{"formula": "the reactant complex of the gas-phase protolysis Mo(CH3O)2Cl3 + CH3OH → Mo(CH3O)3Cl2 + HCl", "case": "doublet", "xc": "PBE0-D3(BJ)//ωB97X-D3(BJ)", "remark": "not checked against measurements", "enthalpy at 298 K with respect to the infinitely separated reactants [kJ/mol]": -79.9}
{"formula": "reactant complex of the gas-phase reaction MoH2Cp2 + SiH(OSiH3)3 → MoH(Si(OSiH3)3)Cp2 + H2", "case": "singlet; second reactant: a molecular model of a hydride; surface modeled: silica", "xc": "ωB97M-V//ωB97X-D3(BJ)", "remark": "not checked against measurements", "enthalpy at 298 K with respect to the infinitely separated reactants [kJ/mol]": -31.8}
{"formula": "entrance-channel complex of the gas-phase Ti(CH₃)₂I₂ + Al(CH₃)₃ → Ti(CH₃)₃I + Al(CH₃)₂I exchange reaction", "case": "singlet", "xc": "PW6B95-D3(BJ)//ωB97X-D3(BJ)", "remark": "not checked against measurements", "enthalpy at 298 K with respect to the infinitely separated reactants [kJ/mol]": -31.1}
{"formula": "reactant complex of the gas-phase silylation Cu(acac)2 + SiH2Cl2 → Cu(SiHCl2)(acac) + Hacac", "case": "doublet; Hacac: acetylacetone (enol), acac: acetylacetonate", "xc": "ωB97M-V//ωB97X-D3(BJ)", "remark": "not checked against measurements", "enthalpy at 298 K with respect to the infinitely separated reactants [kJ/mol]": -26.8}